Simulation summary

Al2Ni (space group #12), (100)-oriented surface, film 19.3 angstroms in thickness / DFT (LDA) / vacuum work function 4.48 eV
RbSO2H (space group #12), V(O)[0] defect (site 2 of 3), 40 atoms per supercell, pure elements as reference / DFT-r2SCAN / defect formation energy 2.91 eV
Bi6S11I (space group P1), middle pair / HSE06+D3(BJ) / calculated largest energy gap near the Fermi level 1.771 eV / calculated occupied-unoccupied gap 1.771 eV
IrRuLaB2 (space group #119), Mn(Ru) defect, with 11.1% manganese / DFT-r2SCAN / electronic DOS in a window of about ±0.4 eV centered on the Fermi energy 0.379 states/eV per atom
PdNiP (space group P4/nmm), (100) surface, 7.1 Å film / DFT-r2SCAN / mean nearest-neighbor separation 2.260 Å / vertical distance between the film's topmost and bottommost nuclei 5.555 Å / shortest interatomic distance 2.186 Å
Al3AgTi2 (space group #65), (010)-oriented surface, film 18.6 angstroms in thickness / DFT-r2SCAN / specific surface energy 1.98 J/m²
GaIrBa2N (space group #123), Cs(Ba) defect, 1/12 substitution / DFT-r2SCAN / electronic DOS in a window of about ±0.4 eV centered on the Fermi energy 0.583 states/eV per atom
ordered Ta0.25Nb0.75C (space group #221), V(Nb)[0] defect, 32 atoms per supercell, pure elements as reference / optB88-vdW (remark: doubtful: it includes the strain energy of another functional's geometry) / defect formation energy 4.14 eV